First-principles data

| formula | symmetry | method | remark | net moment [μB per atom] |
|---|---|---|---|---|
| Zn7RuO2(O2)7 | P1, no. 1 | r²SCAN | - | 0.08 |
| Ba7Fe7F34 | C2/m, no. 12 | r2SCAN+U | the magnetic order is undecided | 0.12 |